First-principles data

| Compound | Symmetry | Functional | Result |
|---|---|---|---|
| Bi2ZnB2O7 | Pba2 | r²SCAN shifted to the HSE06 gap | real part of the refractive index for E ∥ a at 589 nm 2.11; index of refraction along b at a wavelength of 589 nm 2.06; refractive index at 589 nm for light polarized along c 2.10 |
| monoclinic C$_{7}$H$_{8}$N$_{2}$S | P2$_{1}$/c, #14 | r²SCAN+rVV10 shifted to the HSE06 gap | index of refraction along b at a wavelength of 589 nm 1.79; refractive index for 589 nm light polarised at an angle of 4° to the a-axis 1.86; principal refractive index at 589 nm (axis nearly normal to the ab plane) 2.00 |